CsBaVS<sub>4</sub> [#62] was studied in r2SCAN+rVV10 and r2SCAN, where its average longitudinal optical (LO) phonon energy equals 18 meV.
Within DFT (r2SCAN), Sr<sub>5</sub>Ca<sub>3</sub>Si<sub>4</sub> [#6] is found to have an average longitudinal optical (LO) phonon energy of 28 meV.